Simulation summary

With hybrid DFT (HSE06), we obtain for interstitial H near the Al2O3/GaN(0001) interface (depth 0.6 Å in amorphous Al2O3 from interface 1 (Ga-polar (0001) GaN/a-Al2O3), q = +1: bonded to 1 O, q = -1: bonded to 1 Al) (remark: one site in one model; a metastable level; its depth differs with its charge; this method missed its lab check; includes rebonding) a vertical level above valence band of GaN (charge 0 to -1) of 3.28 eV, a relaxation energy after the vertical transition (charge 0 to -1) of 2.19 eV, a vertical level above valence band of GaN (charge -1 to 0) of -0.16 eV, a relaxation energy after the vertical transition (charge -1 to 0) of 1.26 eV and a mass-weighted displacement ΔQ between the charge states (0/-1) of 8.6 amu^½ Å.